Simulation summary

Q: What does WC give for NbYSe4 (#88)?
A: The direction-averaged hole mass mh (harmonic mean) is 0.769 m0.

Q: What does WC give for WMoSrBaO8 (#119) (remark: doubtful)?
A: The direction-averaged hole mass mh (harmonic mean) is 2.485 m0.

Q: What does mTASK give for Al2GaB2N5 (#160)?
A: The direction-averaged hole mass mh (harmonic mean) is 0.726 m0.

Task: estimate the DFT-PBEsol result for GaScY2N4 (#47).
Answer: direction-averaged hole mass mh (harmonic mean) 0.314 m0, shear modulus (VRH average) 109.4 GPa, E_Hill 272.6 GPa, Hill-averaged Poisson ratio 0.245 and longitudinal sound velocity vl (polycrystalline) 7.516 km/s